{"formula": "Si(111) capped by a monolayer of F, one on each topmost Si", "case": "etch step (*Si)3Si• + COF2(g) → (*Si)3SiF + COF(g) (the dangling bond taking F from COF2), simulation cell with a 1.15 nm² cross-section parallel to the surface", "xc": "r2SCAN+rVV10", "Si-F distance at the transition state (a bond that the reaction forms) [Å]": 1.98, "F-C distance at the transition state (a bond that the reaction breaks) [Å]": 1.67, "lower bound on the transition state's imaginary frequency [cm-1]": 673}